Calculated properties

[HSE06 hybrid DFT] Sc2HfS4 in Cmmm: calculated E_gap = 0.00 eV